Calculated properties

PW91 run on monoclinic Cd2Mg2Te3Se (C2), -1.5% biaxial strain in the (001) plane, other dimensions held finished: directionally averaged hole effective mass (harmonic mean) = 0.305 m₀
PBE run on rhombohedral NaLiClBr (R3m), +1.5% biaxial strain in the (0001) plane finished: out-of-plane strain normal to (0001) = -0.942 %